When AgAuAl2O4(11-20) surface in P-6m2 (4.3 Å thick film) is calculated with mBEEF (remark: doubtful: it includes the strain energy of another functional's geometry), the surface energy per unit area is 1.28 J/m^2.
When a substitutional Au impurity at the Pt site in 1T-PtSe2 (site fraction 1/9) is calculated with SevenNet-l3i5 (machine-learned potential) (remark: doubtful: it includes the strain energy of another functional's geometry), the energy of substitution is 1.27 eV.